[DFT-r2SCAN] Cr2Fe [Cmcm] (remark: doubtful): heat of formation = 0.3 eV/atom
[DFT-PBEsol] BiVO4 (bismuth vanadium tetraoxide) [C2/m]: heat of formation = -2.0 eV/atom
[DFT-PBEsol] LaScGa4 [P6/mmm]: heat of formation = -0.7 eV/atom
[r²SCAN+D3(BJ)] AgAl2O3I [Cm] (remark: doubtful: it includes the strain energy of another functional's geometry): heat of formation = -2.1 eV/atom
[LAK] ordered In0.5Ga0.25Al0.25N [Pm]: heat of formation = -0.5 eV/atom
[SevenNet-l3i5 (machine-learned potential)] Zr2Fe2Al [Immm]: heat of formation = -0.4 eV/atom
[DFT-PBEsol] NiCN2 (nickel cyanamide) [P-6m2]: heat of formation = 0.2 eV/atom
[PET-OMat-S (machine-learned potential)] CuHfSn [P63mc]: heat of formation = -0.3 eV/atom
[DFT (LDA)] ordered Mg0.2Hg0.2Zn0.6Te [R3m]: heat of formation = -0.4 eV/atom
[DFT-r2SCAN] LaAu2Ge2 [I4/mmm]: heat of formation = -0.6 eV/atom
[DFT-HSE06] CaCuAs [P63/mmc] (remark: doubtful: it includes the strain energy of another functional's geometry): heat of formation = -0.9 eV/atom
[PET-MAD-S 1.6 (machine-learned potential)] Li2AgF3 [Immm]: heat of formation = -2.4 eV/atom